PET-OMat-S (machine-learned potential) predicts that LiCaP (P-62m) has a formation energy of -1.05 eV per atom.
DFT-PBEsol gives NaAg4Sn2 (R-3m) a formation energy of -0.03 eV per atom.
MACE-MPA-0 (machine-learned potential) gives LiCo6P4 (P-6m2) a formation energy of -0.64 eV per atom.
MACE-MPA-0 (machine-learned potential) gives TaMo7 (C2/m) a formation energy of -0.06 eV per atom.
DFT-r2SCAN gives CuPt-ordered GaP0.5As0.5 (remark: doubtful: it includes the strain energy of another functional's geometry) a formation energy of -0.47 eV per atom.
DFT-PBE gives ordered Zr0.5Ti0.5Se2 (P-3m1) (remark: doubtful: it includes the strain energy of another functional's geometry) a formation energy of -1.19 eV per atom.
DFT-PBEsol predicts that CrNbO4 (I-4m2) (remark: doubtful: it includes the strain energy of another functional's geometry) has a formation energy of -2.38 eV per atom.
PW91 gives Fe2PtNi (P3m1) (remark: doubtful: it includes the strain energy of another functional's geometry) a formation energy of 0.02 eV per atom.
DFT (LDA) predicts that Ge4S2SeTe (Pm) (remark: doubtful: it includes the strain energy of another functional's geometry) has a formation energy of -0.20 eV per atom.
optB88-vdW gives Mg5LaY4 (P4/mmm) a formation energy of -0.10 eV per atom.
DFT-PBE gives NaLaTi2Se6 (P4/mmm) (remark: doubtful: it includes the strain energy of another functional's geometry) a formation energy of -1.13 eV per atom.
DFT-r2SCAN predicts that AlIn3PSb3 (R3m) has a formation energy of -0.26 eV per atom.
LAK gives Cd3Sn3SSe5 (P3m1) (remark: doubtful: it includes the strain energy of another functional's geometry) a formation energy of -0.51 eV per atom.
DFT (LDA) gives Zn4GeSiO8 (I-4) a formation energy of -2.08 eV per atom.
When GeO2 (phase not stated) is measured, the formation enthalpy is -580 kJ/mol (298 K). DFT (LDA) gives α-PbO2-type GeO2 (Pbcn) (remark: doubtful: it includes the strain energy of another functional's geometry) a formation energy of -1.98 eV per atom.
DFT (LDA) gives Li2TaNbO6 (R3) (remark: doubtful: it includes the strain energy of another functional's geometry) a formation energy of -2.96 eV per atom.